{"formula": "HfWO₅", "sg": "Pmm2, no. 25", "xc": "SCAN", "remark": "doubtful: it includes the strain energy of another functional's geometry", "E_form [eV per atom]": -2.79}
{"formula": "antimony", "case": "film with its surfaces parallel to the (112̄0) planes, ~11 Å thick", "xc": "DFT (PBEsol)", "work function φ [eV]": 4.42}